Calculated properties

formula; symmetry; case; theory; remark; result
AlB2N3; Cmc2_1, No. 36; -; B3LYP; -; calculated band gap 6.4 eV
Mg-Cu-In compound Mg3Cu2In; P4/mmm, No. 123; +0.75% biaxial strain parallel to (001); DFT-PBEsol; -; volume 18 Å³ per atom
rubidium hydrogen selenide; P2_1/m, No. 11; -; EV93; -; "mean electronic relative permittivity 2.755; long-wavelength refractive index (mean over directions) 1.660"
Mg-La-Y compound MgLa2Y; P4mm, No. 99; -; MACE-MPA-0 (machine-learned potential); -; "shear modulus (Hill average) 17.98 GPa; Young's modulus (Hill average) 45.47 GPa; elastic constant C11 53.82 GPa; elastic constant C12 14.33 GPa; elastic constant C13 28.86 GPa; elastic constant C33 37.89 GPa"
ZnMgSSe; P4/mmm, No. 123; -; WC; -; density of states within about 0.2 eV of the Fermi level 0.147 states/eV per atom
NiPbO3; R3c; -; PET-OMat-S (machine-learned potential); doubtful: it relaxed to a cell whose proportions differ from the given one's by over 8%; volume 12 Å³ per atom
GaB4As2P2Sb; P1, No. 1; -; DFT-PBEsol; -; bulk modulus 124 GPa
PrInSe2; Amm2; -; HSE12s; -; calculated band gap 0.0 eV
indium aluminum molybdenum oxide (InAlMo2O8); P-3m1, No. 164; -; vdW-DF2; -; "elastic constant C33 40.97 GPa; elastic constant C44 23.46 GPa; Poisson's ratio (Hill average) 0.326; longitudinal speed of sound in a polycrystal 4.409 km/s; transverse speed of sound in a polycrystal 2.240 km/s; elastic Debye temperature 288.7 K"
PtCo3GeSi3; R3, No. 146; -; r²SCAN+rVV10; -; density of states within about 0.2 eV of the Fermi level 0.438 states/eV per atom
HgCd3S2Te2; R3m, No. 160; -; DFT-PBEsol; -; formation energy -0.4 eV per atom
CdPb4STe4; R-3m, No. 166; uniaxial strain ∥ [1-100]: +3%, transverse dimensions constant; DFT-PBEsol; -; lowest optical phonon at the zone centre (negative if imaginary) 20.10 cm⁻¹
Pb4SiGe5; Cm; -; r²SCAN+SOC; -; density of states within about 0.2 eV of the Fermi level 0.104 states/eV per atom
GaAl6BN8; P-4m2; -; DFT-PBEsol; -; elastic Debye temperature 907.0 K
Sc-Ni-Pb compound ScNi2Pb; Fm-3m, No. 225; -; r²SCAN+rVV10; -; "density of states within about 0.2 eV of the Fermi level 0.581 states/eV per atom; mean Fermi velocity 4.209 10⁵ m/s"
Ag-Ni-Ga compound AgNi2Ga; P4/mmm, No. 123; -; MACE-MPA-0 (machine-learned potential); -; volume 13 Å³ per atom
La2RuCu3; R-3m; -; DFT-PBEsol; -; phonon-limited resistivity at 300 K 84 μΩ cm
Sc2LiO3H; Immm, No. 71; -; MACE-MPA-0 (machine-learned potential); -; volume 9 Å³ per atom
SrSb2SnO6; R3; +4.5% uniaxial strain along [0001]; DFT-r2SCAN; "doubtful; without LO-TO splitting"; highest zone-center phonon 701 cm⁻¹
sodium magnesium arsenide (NaMgAs); R-3m, No. 166; -; DFT-PBEsol; -; formation energy -0.6 eV per atom
Cu2HgTiSe2Te2; Fmm2; -; DFT-PBEsol; -; formation energy -0.3 eV per atom
ordered Ga0.125Al0.875N; Cmmm, No. 65; +2% biaxial strain parallel to (001); DFT-HSE06; -; calculated band gap 4.4 eV
RbMg4P2Bi; R-3m, No. 166; -; PET-MAD-S 1.6 (machine-learned potential); -; "elastic constant C44 22.58 GPa; Poisson's ratio (Hill average) 0.236; longitudinal speed of sound in a polycrystal 4.409 km/s; transverse speed of sound in a polycrystal 2.591 km/s; elastic Debye temperature 284.2 K"
GaB4As3Sb2; R3m; -; DFT-PBEsol; -; calculated band gap 0.0 eV
chromium germanide (CrGe2); I4/mmm, No. 139; -; SevenNet-0 (machine-learned potential); -; "shear modulus (Hill average) 23.67 GPa; Young's modulus (Hill average) 64.94 GPa; elastic constant C11 105.7 GPa; elastic constant C12 64.50 GPa; elastic constant C13 73.39 GPa; elastic constant C33 135.0 GPa"
lanthanum trialuminide; Pm-3m, No. 221; -; PET-OMat-S (machine-learned potential); -; energy relative to the P63/mmc structure 147.8 meV/atom
Cs3TeO4F; P-43m, No. 215; (111)-plane biaxial strain: +3%, cell clamped out of plane; DFT-r2SCAN; -; "lowest optical phonon at the zone centre (negative if imaginary) 35.44 cm⁻¹; mean electronic relative permittivity 2.372; long-wavelength refractive index (mean over directions) 1.540; birefringence (extraordinary less ordinary index) 0.001"
ordered Ge0.75Si0.25; Pmma, No. 51; -; Tersoff (force field); -; volume 22 Å³ per atom
germanium carbide; R-3m, No. 166; +3% biaxial strain parallel to (10-10); WC; -; volume 13 Å³ per atom
potassium thallium fluoride (K4TlF5); I4, No. 79; cell parameters taken from Rb4TlF5; DFT-r2SCAN; -; "mean distance to the nearest neighbour 2.686 Å; mean distance from the K site to its 6 nearest neighbours 2.804 Å"
In2IClBr4; P1, No. 1; -; HSE06+D3; -; volume 34 Å³ per atom
Sc-Ag-Sn compound Sc2AgSn; Fm-3m, No. 225; -; DFT (LDA); -; "density of states within about 0.2 eV of the Fermi level 1.124 states/eV per atom; mean Fermi velocity 1.835 10⁵ m/s"